[HSE06+D3] CaCdI4 (space group C2/m), sheet, 1 layer: mean distance to the nearest neighbour = 3.045 Å, height between the outermost atoms = 3.545 Å, lattice constant a = 4.380 Å, lattice constant b = 7.618 Å
[GGA-PBEsol] rhombohedral PdNi7 (space group R-3m), (11-20)-oriented surface, d_slab = 3.8 Å: mean distance to the nearest neighbour = 2.336 Å, distance between the film's outermost nuclei = 2.836 Å, shortest distance between two atoms = 2.238 Å
[r2SCAN meta-GGA] orthorhombic Hf2MoZn2 (space group Cmmm), (100)-oriented surface, d_slab = 5.4 Å: mean distance to the nearest neighbour = 2.595 Å, distance between the film's outermost nuclei = 4.168 Å, shortest distance between two atoms = 2.271 Å
[r2SCAN meta-GGA] trigonal Pt3NiAl5 (space group P3m1), (11-20)-oriented surface, d_slab = 4.1 Å: mean distance to the nearest neighbour = 2.418 Å, distance between the film's outermost nuclei = 2.505 Å, shortest distance between two atoms = 2.346 Å
[HSE06 hybrid DFT] K3LaBr6 (space group R-3), (11-20) surface, 16.5 Å film: mean distance to the nearest neighbour = 3.017 Å, distance between the film's outermost nuclei = 15.09 Å, shortest distance between two atoms = 2.831 Å
[r2SCAN meta-GGA] rhombohedral gallium antimonide (space group R-3m), (0001)-oriented surface, d_slab = 14.2 Å: mean distance to the nearest neighbour = 2.577 Å, distance between the film's outermost nuclei = 11.20 Å, shortest distance between two atoms = 2.511 Å
[r2SCAN meta-GGA] Pd2B (space group Pnnm), (001) surface, 4.7 Å film: mean distance to the nearest neighbour = 2.050 Å, distance between the film's outermost nuclei = 2.987 Å, shortest distance between two atoms = 2.032 Å
[r2SCAN meta-GGA] monoclinic Rh2In9 (space group P2_1/c), (001)-oriented surface, d_slab = 14.5 Å: mean distance to the nearest neighbour = 2.716 Å, distance between the film's outermost nuclei = 14.68 Å, shortest distance between two atoms = 2.622 Å
[r2SCAN meta-GGA] η-TiNi3 (space group P6_3/mmc), (0001)-oriented surface, d_slab = 10.3 Å: mean distance to the nearest neighbour = 2.458 Å, distance between the film's outermost nuclei = 8.172 Å, shortest distance between two atoms = 2.434 Å
[r2SCAN meta-GGA] rhombohedral PbSnSe2 (space group R-3m), (11-20)-oriented surface, d_slab = 8.5 Å: mean distance to the nearest neighbour = 2.795 Å, distance between the film's outermost nuclei = 6.629 Å, shortest distance between two atoms = 2.742 Å
[r2SCAN meta-GGA] Cu2CdSiS2Te2 (space group Fmm2), (110) surface, 14.4 Å film: mean distance to the nearest neighbour = 2.318 Å, distance between the film's outermost nuclei = 14.46 Å, shortest distance between two atoms = 2.069 Å
[r2SCAN meta-GGA] monoclinic CaAgGe2 (space group P2_1/m), (010)-oriented surface, d_slab = 4.2 Å: mean distance to the nearest neighbour = 2.628 Å, distance between the film's outermost nuclei = 2.360 Å, shortest distance between two atoms = 2.426 Å
[GGA-PBEsol] tetragonal NiAu2 (space group I4/mmm), (110)-oriented surface, d_slab = 6.0 Å: mean distance to the nearest neighbour = 2.584 Å, distance between the film's outermost nuclei = 4.107 Å, shortest distance between two atoms = 2.537 Å
[GGA-PBEsol] rhombohedral Fe2Co3 (space group R-3m), (10-11)-oriented surface, d_slab = 4.2 Å (remark: not the ground state): mean distance to the nearest neighbour = 2.345 Å, distance between the film's outermost nuclei = 3.491 Å, shortest distance between two atoms = 2.327 Å
[r2SCAN meta-GGA] Ga2NAs (space group R3m), (11-20) surface, 5.4 Å film: mean distance to the nearest neighbour = 2.040 Å, distance between the film's outermost nuclei = 4.535 Å, shortest distance between two atoms = 1.869 Å
[r²SCAN+D3(BJ)] monoclinic TaMo3ReS10 (space group Cm), free-standing 2D crystal, 1 ML: mean distance to the nearest neighbour = 2.400 Å, height between the outermost atoms = 3.162 Å, lattice constant a = 3.192 Å, lattice constant b = 27.54 Å
[GGA-PBEsol] Y6Al2C, (111) slab, roughly 11 angstroms thick, using the ordered phase's crystallographic axes, outermost aluminum atoms replaced by tin: mean distance to the nearest neighbour = 2.590 Å, height between the outermost atoms = 8.384 Å, distance from a replaced site to the nearest atom of the rest of the film = 3.338 Å
[r2SCAN meta-GGA] orthorhombic lithium ozonide (space group Imm2), (100)-oriented surface, d_slab = 5.4 Å: mean distance to the nearest neighbour = 1.500 Å, distance between the film's outermost nuclei = 3.924 Å, shortest distance between two atoms = 1.332 Å
[GGA-PBEsol] Mg2Ir3Zn6, (100) slab, roughly 9 angstroms thick, using the ordered phase's crystallographic axes, outermost magnesium atoms replaced by cadmium: mean distance to the nearest neighbour = 2.576 Å, height between the outermost atoms = 7.842 Å, distance from a replaced site to the nearest atom of the rest of the film = 2.714 Å
[HSE06 hybrid DFT] orthorhombic barium zinc oxysulfide (space group Pca2_1), (100)-oriented surface, d_slab = 12.5 Å: mean distance to the nearest neighbour = 2.193 Å, distance between the film's outermost nuclei = 10.15 Å, shortest distance between two atoms = 1.872 Å
[HSE06 hybrid DFT] monoclinic ZnBi2O4 (space group C2/m), (010)-oriented surface, d_slab = 5.1 Å: mean distance to the nearest neighbour = 1.982 Å, distance between the film's outermost nuclei = 3.239 Å, shortest distance between two atoms = 1.774 Å
[r2SCAN meta-GGA] In3Al2P5 (space group C2), (100) surface, 13.5 Å film: mean distance to the nearest neighbour = 2.419 Å, distance between the film's outermost nuclei = 12.73 Å, shortest distance between two atoms = 2.277 Å
[r²SCAN+D3(BJ)] orthorhombic Bi2Sb2S3Se3 (space group Pmc2_1), free-standing 2D crystal, 2-layer: mean distance to the nearest neighbour = 2.636 Å, height between the outermost atoms = 10.85 Å, mean spacing of the layers = 5.903 Å
[r2SCAN meta-GGA] trigonal In4N3As (space group P3m1), (11-20)-oriented surface, d_slab = 3.7 Å: mean distance to the nearest neighbour = 2.117 Å, distance between the film's outermost nuclei = 3.423 Å, shortest distance between two atoms = 2.049 Å
[r2SCAN meta-GGA] tetragonal ZrPt2Si2 (space group P4/nmm), (100)-oriented surface, d_slab = 3.9 Å: mean distance to the nearest neighbour = 2.425 Å, distance between the film's outermost nuclei = 2.423 Å, shortest distance between two atoms = 2.348 Å
[r²SCAN+rVV10] monoclinic SnGeIn4Te8 (space group C2/m), free-standing 2D crystal, 2-layer: mean distance to the nearest neighbour = 2.842 Å, height between the outermost atoms = 24.47 Å, mean spacing of the layers = 13.85 Å
[HSE06 hybrid DFT] tetragonal HgZn2Te3 (space group I-4m2), (100)-oriented surface, d_slab = 6.6 Å: mean distance to the nearest neighbour = 2.659 Å, distance between the film's outermost nuclei = 4.947 Å, shortest distance between two atoms = 2.615 Å
[GGA-PBEsol] tetragonal ordered AlP0.2Sb0.8 (space group I-4), (100)-oriented surface, d_slab = 14.2 Å: mean distance to the nearest neighbour = 2.531 Å, distance between the film's outermost nuclei = 13.53 Å, shortest distance between two atoms = 2.379 Å
[HSE06+D3] rhombohedral hafnium diselenide (space group R-3m), free-standing 2D crystal, 4-layer: mean distance to the nearest neighbour = 2.661 Å, height between the outermost atoms = 22.69 Å, mean spacing of the layers = 6.526 Å
[GGA-PBEsol] monoclinic Mn2Fe3Pd (space group C2/m), (010)-oriented surface, d_slab = 3.5 Å: mean distance to the nearest neighbour = 2.450 Å, distance between the film's outermost nuclei = 2.074 Å, shortest distance between two atoms = 2.382 Å
[HSE06 hybrid DFT] Ag2HgI4 (space group I-42m), (101) surface, 5.7 Å film: mean distance to the nearest neighbour = 2.755 Å, distance between the film's outermost nuclei = 4.543 Å, shortest distance between two atoms = 2.751 Å
[r2SCAN meta-GGA] tetragonal NiFe (space group I4_1/amd), (001)-oriented surface, d_slab = 12.4 Å: mean distance to the nearest neighbour = 2.460 Å, distance between the film's outermost nuclei = 11.21 Å, shortest distance between two atoms = 2.419 Å